First-principles data

We ran r²SCAN on Sc4Hf12H [P3m1] (NSP calculation) and found that its V/N is 21.4 Å³/atom.